## AgNiTi (110) (I4mm, tetragonal), film 8.9 angstroms in thickness
HSE06 results
work function Φ: 4.43 eV

## InZn$_{2}$AgSr (100) (Imm2, orthorhombic), film 8.6 angstroms in thickness
BEEF-vdW results
work function Φ: 3.60 eV

## Ga$_{2}$S$_{2}$Te (R$\bar{3}$m, rhombohedral), nanosheet, thickness 1 layer
r²SCAN-L results
work function Φ: 5.32 eV

## Sn$_{4}$Sr (110) (Cmcm, orthorhombic), film 18.3 angstroms in thickness
r2SCAN results
work function Φ: 3.33 eV

## PdPtFe$_{3}$Mn (110) (Pmm2, orthorhombic), film 4.3 angstroms in thickness
vdW-DF results
work function Φ: 4.45 eV

## In$_{2}$MgAs$_{2}$, thin (10$\bar{1}$0)-oriented layer, around 10 Å in thickness, indices relative to the ordered structure's axes
BEEF-vdW results
work function Φ: 4.98 eV

## HfZr2Rh3 (Immm), (001) surface, 14.9 Å film
HSE06 results
work function Φ: 4.01 eV

## HgNaRb$_{2}$F$_{6}$ (100) (I4/m, tetragonal), film 6.1 angstroms in thickness
r2SCAN results
work function Φ: 7.36 eV

## MnRh3Pt (P21/m), (010) surface, 7.6 Å film
r2SCAN results
remark: not the ground state; doubtful
work function Φ: 4.85 eV

## SnIn$_{8}$ (001) (I4/mmm, tetragonal), film 7.5 angstroms in thickness
rMS-RPBEl results
work function Φ: 3.84 eV

## Cu$_{4}$As (101) (I4/m, tetragonal), film 9.3 angstroms in thickness
r2SCAN results
work function Φ: 4.23 eV

## Rh$_{3}$Ir$_{2}$ (010) (P2$_{1}$/m, monoclinic), film 3.8 angstroms in thickness
r2SCAN results
work function Φ: 5.37 eV

## Nb3WMo6 (P21/m), (100) surface, 15.0 Å film
r²SCAN+SOC results
work function Φ: 3.57 eV

## AlPd$_{2}$Y$_{3}$ (101) (P4/mmm, tetragonal), film 9.9 angstroms in thickness
r2SCAN results
work function Φ: 3.42 eV

## Al$_{4}$Cr (001) (I4/m, tetragonal), film 10.3 angstroms in thickness
PBEsol results
remark: doubtful
work function Φ: 4.31 eV

## Ti2Ag5 (I4/mmm), (110) surface, 8.2 Å film
r2SCAN results
work function Φ: 4.02 eV